DFT results

Formula & Symmetry & Case & Theory & Result \\
\hline
RbGaSnF6 & P3 & - & DFT-r2SCAN & magnitude of the Ga quadrupole coupling constant 12.7 MHz; frequency of the uppermost Ga NQR line 6.35 MHz; zz component of the Sn electric-field-gradient tensor in its principal axis system -12.9 ×10²¹ V/m²; asymmetry parameter η of the Sn EFG tensor 0.00 \\
Mg14AlBi & Amm2, #38 & - & DFT-r2SCAN & cell volume per atom 23 Å^3/atom \\
Ba2CeBe2As4 & C2/m & - & r2SCAN+rVV10 & barium 5p occupation number per atom 6.0; DOS-weighted average of E − E$_{VBM}$ over occupied Ba 5p states -13.34 eV; cerium 5d occupation number per atom 2.3; cerium 4f occupation number per atom 1.0; DOS-weighted average of E − E$_{VBM}$ over occupied Ce 4f states -0.66 eV; arsenic 4s occupation number per atom 1.5 \\
Sc$_5$Ni$_2$Sb & #140 & - & DFT-r2SCAN & magnitude of the Sb quadrupole coupling constant 15.1 MHz; frequency of the uppermost Sb NQR line 4.54 MHz \\
Ta$_6$Cu$_8$Be$_{15}$ & #225 & - & DFT-r2SCAN & interband contribution to ε$_2$ at 0.5 eV 91; interband contribution to ε$_2$ at 0.75 eV 42; interband contribution to ε$_2$ at 1 eV 62; interband contribution to ε$_2$ at 1.25 eV 42; interband contribution to ε$_2$ at 1.5 eV 38; interband contribution to ε$_2$ at 2 eV 22 \\
BaPt6B2 & P6/mmm & - & DFT-r2SCAN & second-order elastic constant C$_{11}$ 237 GPa; second-order elastic constant C$_{12}$ 132 GPa; second-order elastic constant C$_{13}$ 94.9 GPa; second-order elastic constant C$_{33}$ 357 GPa; second-order elastic constant C$_{44}$ 21.1 GPa \\
CaSn$_2$GeTe$_4$ & #10 & - & r2SCAN+rVV10 & second-order elastic constant C$_{46}$ 21.3 GPa \\
SmRuGe & #129 & 99Ru Mössbauer spectrum & DFT-r2SCAN & isomer shift at Ru nuclei with respect to a metallic Ru absorber -0.39 mm/s; Ru quadrupole coupling constant 0.33 mm/s; zz component of the Ru electric-field-gradient tensor in its principal axis system 4.23 ×10²¹ V/m²; asymmetry parameter η of the Ru EFG tensor 0.00 \\
TiNbRhIr & #119 & - & DFT-r2SCAN & Fermi-level density of states 0.91 per eV per atom \\
Ce$_2$Ir$_3$Si$_5$ & #72 & - & DFT-r2SCAN & cerium 5d occupation number per atom 2.5; E$_F$-referenced center of mass of the occupied Ce 5d partial DOS -3.09 eV; cerium 4f occupation number per atom 1.1; E$_F$-referenced center of mass of the occupied Ce 4f partial DOS -0.56 eV; iridium 5d occupation number per atom 8.0; E$_F$-referenced center of mass of the occupied Ir 5d partial DOS -3.57 eV \\
C$_{14}$H$_{21}$NO$_2$S & #1 & - & r2SCAN+rVV10 & computed minimum direct band gap 4.14 eV \\
Er-123 (Ba2ErCu3O7) & - & - & DFT-r2SCAN & oxygen 2p occupation number per atom 5.1; E$_F$-referenced center of mass of the occupied O 2p partial DOS -2.76 eV \\
LaGa$_2$Al$_2$ & #129 & - & DFT-r2SCAN & interband contribution to ε$_2$ at 0.5 eV 82; interband contribution to ε$_2$ at 0.75 eV 67; interband contribution to ε$_2$ at 1 eV 48; interband contribution to ε$_2$ at 1.25 eV 36; interband contribution to ε$_2$ at 1.5 eV 31; interband contribution to ε$_2$ at 2 eV 26 \\
LaInGaSn & Pmmm & - & DFT-r2SCAN & interband contribution to ε$_2$ at 0.5 eV 83; interband contribution to ε$_2$ at 0.75 eV 50; interband contribution to ε$_2$ at 1 eV 40; interband contribution to ε$_2$ at 1.25 eV 40; interband contribution to ε$_2$ at 1.5 eV 36; interband contribution to ε$_2$ at 2 eV 22 \\
Sr$_4$GeAs$_4$ & #137 & - & r2SCAN+rVV10 shifted to the HSE06 gap & computed onset–gap separation (E$_{onset}$ − E$_{gap}$) 0.63 eV; E$_{onset}$ (direct absorption, α = 10/μm) 1.94 eV; 589 nm absorption coefficient due to k-conserving transitions 13 per μm; theoretical maximum power conversion efficiency of a 0.5 μm thick solar cell from direct absorption 14.3 % \\
Zr$_6$WGa$_2$ & #189 & - & DFT-r2SCAN & computed VBM–CBM gap 0.0 eV \\